First-principles data

| formula | space group | case | theory | electron affinity χ [eV] |
|---|---|---|---|---|
| Al3Sb2As | P3m1 | (11-20) surface, 4.3 Å film | SCAN | 3.7 |
| 4H-SiC | P63mc | (10-10) surface, 8.0 Å film, hydrogen-capped | MS2 | 2.2 |
| Zn5S4Te | I-4m2 | (100) slab, 5.9 Å thick layer | DFT-PBEsol | 3.7 |
| CoP2 | P21/c | (010) slab, 5.5 Å thick layer | r²SCAN+rVV10 | 4.9 |
| Ti2CO2 | I-4m2 | (100) slab, 9.8 Å thick layer | DFT (LDA) | 4.5 |
| HfZrO4 | P21/m | (010) slab, 7.1 Å thick layer | DFT-PBE | 2.4 |
| wurtzite MgTe | - | (10-10) slab, 4.0 Å thick layer | DFT-PBEsol | 3.0 |
| α-CdSO4 | Pmn21 | (100) surface, 6.5 Å film | DFT (LDA) | 5.1 |